| compound | space group | case | method | N(E) within ~0.4 eV of E_F [states/eV per atom] |
|---|---|---|---|---|
| MoWGe2Si2 | Amm2 | Hf_W, 25% Hf | r²SCAN+SOC | 0.218 |
| In2BP2As | I-4m2 | - | LDA | 0.105 |
| Mo2TiWS8 | P-6m2 | H_i (q = 0), 36-atom cell | optB88-vdW | 0.300 |
| SnSi3Ge4 | P3m1 | Sn_i (q = 0), 32-atom cell | PBE | 0.143 |
| Ti3CN2 | P-3m1 | Hf_Ti (next to 6 N), 1 in 12 | PBE | 0.372 |
| HfTaNb2C4 | Cmmm | O substituting for C (next to 2 Hf, 2 Nb and 2 Ta), 25% O | PBEsol | 0.299 |
| Sn2Si3C2Ge3 | P1 | neutral Si vacancy (site 2 of 3), 30-atom cell | r2SCAN | 0.217 |
| AlInScAs3 | P3m1 | - | PW91 | 0.278 |